Formula; System; Functional; Remark; Result
Ir in place of one Si atom 0.6 Å below the Ni-terminated δ-Ni2Si(100) surface; axes b < a < c; BEEF-vdW on rescaled rev-vdW-DF2 geometries; the same calculation in rev-vdW-DF2 missed its lab check on pure metals; energy of the impurity at this site relative to the same kind of site 3.5 Å deep (negative means more stable here) -0.42 eV
H/GaAs(110) with 11.8 H atoms nm⁻² adsorbed on the originally clean surface; removal of one surface atom as GaH2(g), 1.35 nm² cell; HSE06//r²SCAN+rVV10; "not checked against measurements; a rebuilt layer, which a real surface needn't reach; an upper bound"; energy required for removal at the least strongly held site found, any ligands being taken from the surface 3.69 eV
(0001)-oriented LaF3 surface; ligand transfer F* + GeCl4 → Cl* + GeFCl3, which hands Cl to a top La atom (originally bonded to 9 F), 1.33 nm² cell; r²SCAN+rVV10; "this method missed its lab check on barriers; other bonds change too; the saddle may be that of another motion"; "activation energy from the adsorbed state 0.66 eV; energy of the transition state relative to the isolated reactants -0.04 eV; reverse activation energy from an intermediate 1.00 eV; max_(i<j) (Ej − Ei) along the reaction path, including desorption 0.96 eV"
SiHCl3 on rutile TiO2(110) with a chlorinated surface of 2.6 terminal and 2.6 bridging Cl per nm²; coverage 0.87 per nm², intact; rev-vdW-DF2//r²SCAN+rVV10; "not checked against measurements; depends on the slab's thickness"; E_slab+ads − E_slab − E_ads,free -0.53 eV